First-principles data

HSE06 predicts that trigonal Ta5Mo in P-3m1, no. 164 has a compression modulus of 213 GPa. r²SCAN gives Al2CS in P-4m2 (+2.25% shear strain between [001] and [110]) a mean nearest-neighbour distance of 2.061 Å, a minimum first-shell distance around S of 2.333 Å and a longest S–X distance (X = first-shell neighbor) of 2.360 Å. rVV10 gives tetragonal SiI4 (silicon tetraiodide) in I-42m, no. 121 a theoretical energy band gap of 1.83 eV. GGA-PBEsol predicts that wurtzite magnesium selenide in P6_3mc, no. 186 (+2% biaxial strain in (0001), no Poisson relaxation) has a strain-induced change in total energy of 6.870 meV/atom and an average of the two in-plane principal stresses (tension taken as positive) of 2.023 GPa.